With r2SCAN+D3(BJ), we obtain for tetragonal Zr6Zn4InSn intermetallic [I4/mmm, #139] a theoretical band gap of 0.0 eV. Calculations on MgAu2ZnGa [P3m1] with PBEsol+D3(BJ) yield a theoretical band gap of 0.0 eV. Calculations on tetragonal AgIn2PS2 [I-4m2, #119] (same cell size and shape as AgIn2AsS2) with evGW0@r2SCAN yield a theoretical band gap of 1.0 eV. Calculations on trigonal ZrPt2S2Se4 [P3m1, #156] (sheared by +1.5% between the [11-20] and [1-100] axes) with HSE06+D3(BJ) yield a theoretical band gap of 0.0 eV. With WC, we obtain for triclinic MgIn2SeS3 [P1, #1] a theoretical band gap of 1.6 eV. With DFT-HSE06, we obtain for tetragonal Hg2TeSe [P-4m2, #115] a theoretical band gap of 0.0 eV. Calculations on Hg2Ga2S3Te [P3m1] (at 1 GPa) with HISS+SOC yield a theoretical band gap of 0.0 eV. Calculations on rhombohedral Zr3BN [R32, #155] with DFT-PBEsol yield a theoretical band gap of 0.0 eV.